Simulation summary

crystal; case; method; remark; result
HF-adsorbed Si(100) (θ = 5.1 HF/nm², clean starting surface: p(2×2), buckled dimers); 1.18 nm² cell; r2SCAN+rVV10; a rebuilt layer, which a real surface needn't reach; "mean QTAIM (Bader) atomic charge of added F bonded to 1 Si -0.88 e; average F–Si bond length of added F bonded to 1 Si 1.596 Å"
a rearranged form of amorphous SiO2 with free OH, after adsorbing 5.5 HF per nm²; 1.45 nm² cell; r2SCAN+rVV10; "a rebuilt layer, which a real surface needn't reach; one patch of a glass that a learned potential made"; "mean QTAIM (Bader) atomic charge of added H bonded to 1 O 0.64 e; average H–O bond length of added H bonded to 1 O 0.977 Å"
aminated monoclinic HfO2(001), with 3.8 bridging NH2 and 3.8 bridging OH per nm², after replacing 3.8 NH2 per nm² by F; 1.05 nm² cell; r2SCAN+rVV10; the starting surface has a lower form; "mean QTAIM (Bader) atomic charge of added F bonded to 2 Hf -0.77 e; average F–Hf bond length of added F bonded to 2 Hf 2.129 Å"
hydroxylated α-phase Al2O3(0001) with 15.3 bridging OH per nm², after replacing 5.1 OH per nm² with Br; 1.37 nm² cell; r2SCAN+rVV10; a rebuilt layer, which a real surface needn't reach; "mean QTAIM (Bader) atomic charge of added Br bonded to 1 Al -0.79 e; average Br–Al bond length of added Br bonded to 1 Al 2.318 Å"
NH2/NH-terminated a-Si3N4 with 1.7 HCl/nm² adsorbed (rearranged structure); 1.16 nm² cell; r2SCAN+rVV10; "a rebuilt layer, which a real surface needn't reach; one patch of a glass that a learned potential made"; "mean QTAIM (Bader) atomic charge of added H bonded to 1 N 0.43 e; average H–N bond length of added H bonded to 1 N 1.012 Å"
reconstructed, F-bearing fluorinated wurtzite ZnO(10-10) surface with 1.5 HF/nm² adsorbed; 1.34 nm² cell; r2SCAN+rVV10; a rebuilt layer, which a real surface needn't reach; "mean QTAIM (Bader) atomic charge of added H bonded to 1 O 0.61 e; average H–O bond length of added H bonded to 1 O 0.969 Å"